Calculated properties

| crystal | space group | method | result |
|---|---|---|---|
| BiO₁₉Ta₇ | P6₃22 | r²SCAN shifted to the HSE06 gap with spin–orbit coupling | n∞ 2.25; clamped-ion dielectric permittivity ε(∞) 5.07; n at 589 nm 2.33; long-wavelength birefringence 0.036; Δn(589 nm) 0.042; Abbe number 21 |
| RbKBa2Br6 | R3 | r²SCAN+rVV10 shifted to the HSE06 gap | n∞ 1.65; clamped-ion dielectric permittivity ε(∞) 2.71; n at 589 nm 1.67; long-wavelength birefringence 0.012; Δn(589 nm) 0.013; Abbe number 35 |
| Na₂NiO₂ | Cmc2₁ | r²SCAN+U shifted to the HSE06 gap | n∞ 1.88; clamped-ion dielectric permittivity ε(∞) 3.52; n at 589 nm 1.93; long-wavelength birefringence 0.164; Δn(589 nm) 0.184; Abbe number 22 |
| CoMn2O6 | C2/m | r²SCAN+U+rVV10 shifted to the HSE06 gap | n∞ 2.59; clamped-ion dielectric permittivity ε(∞) 6.69; n at 589 nm 2.79; long-wavelength birefringence 0.560; Δn(589 nm) 0.660; Abbe number 9.2 |
| K₂NbO₆Pa | P4mm | r²SCAN shifted to the HSE06 gap | n∞ 2.02; clamped-ion dielectric permittivity ε(∞) 4.09; n at 589 nm 2.08; long-wavelength birefringence 0.030; Δn(589 nm) 0.039; Abbe number 26 |
| O₁₂Rb₂U₃Zr | R3̄m | r²SCAN shifted to the HSE06 gap | n∞ 1.94; clamped-ion dielectric permittivity ε(∞) 3.78; n at 589 nm 2.00; long-wavelength birefringence 0.001; Δn(589 nm) 0.010; Abbe number 22 |
| CrO₆TeY | P3̄1c | r²SCAN+U shifted to the HSE06 gap | n∞ 1.93; clamped-ion dielectric permittivity ε(∞) 3.74; n at 589 nm 1.97; long-wavelength birefringence 0.083; Δn(589 nm) 0.092; Abbe number 40 |
| ordered LiI₀.₇₅Br₀.₂₅ | Pmn2₁ | r²SCAN+rVV10 shifted to the HSE06 gap | n∞ 1.78; clamped-ion dielectric permittivity ε(∞) 3.18; n at 589 nm 1.82; long-wavelength birefringence 0.007; Δn(589 nm) 0.009; Abbe number 30 |
| Cl₆KNpPb | P3̄1c | r²SCAN+rVV10 shifted to the HSE06 gap | n∞ 1.72; clamped-ion dielectric permittivity ε(∞) 2.95; n at 589 nm 1.75; long-wavelength birefringence 0.064; Δn(589 nm) 0.071; Abbe number 37 |
| BaF₈Na₂Th | C2 | r²SCAN shifted to the HSE06 gap | n∞ 1.46; clamped-ion dielectric permittivity ε(∞) 2.14; n at 589 nm 1.47; long-wavelength birefringence 0.018; Δn(589 nm) 0.019; Abbe number 88 |
| C₁₂H₁₇NO₃ | P1̄ | r²SCAN+rVV10 shifted to the HSE06 gap | n∞ 1.62; clamped-ion dielectric permittivity ε(∞) 2.64; n at 589 nm 1.64; long-wavelength birefringence 0.110; Δn(589 nm) 0.117; Abbe number 65 |
| Br₆CrKNa₂ | R3 | r²SCAN+U+rVV10 shifted to the HSE06 gap | n∞ 1.81; clamped-ion dielectric permittivity ε(∞) 3.29; n at 589 nm 1.88; long-wavelength birefringence 0.005; Δn(589 nm) 0.007; Abbe number 15 |
| AgSbAsO6 | C2/c | r²SCAN shifted to the HSE06 gap | n∞ 2.35; clamped-ion dielectric permittivity ε(∞) 5.53; n at 589 nm 3.69; long-wavelength birefringence 0.545; Δn(589 nm) 2.918; direct-transition absorption onset at α = 1 × 10⁴ cm⁻¹ 2.05 eV |
| Ba₂O₆SnZr | Fm3̄m | r²SCAN shifted to the HSE06 gap | n∞ 1.99; clamped-ion dielectric permittivity ε(∞) 3.96; n at 589 nm 2.02; Abbe number 43; direct-transition absorption onset at α = 1 × 10⁴ cm⁻¹ 6.30 eV; calculated E_onset − Eg 0.45 eV |
| F₆Fr₂IrRb | Fm3̄m | r²SCAN shifted to the HSE06 gap with spin–orbit coupling | n∞ 1.59; clamped-ion dielectric permittivity ε(∞) 2.54; n at 589 nm 1.61; Abbe number 73; direct-transition absorption onset at α = 1 × 10⁴ cm⁻¹ 6.98 eV; calculated E_onset − Eg 2.78 eV |
| C₆H₁₆Cl₂N₄O₁₀ | P2₁/c | r²SCAN+rVV10 shifted to the HSE06 gap | n∞ 1.61; clamped-ion dielectric permittivity ε(∞) 2.58; n at 589 nm 1.62; long-wavelength birefringence 0.067; Δn(589 nm) 0.072; Abbe number 61 |